Q: What does r2SCAN give for Cs2F5Zn in P4/mmm (remark: doubtful: the average over energy may be far from the value at the Fermi level itself, and can even change the other way)?
A: The density of states within about 0.4 eV of the Fermi level is 0.509 states/eV per atom.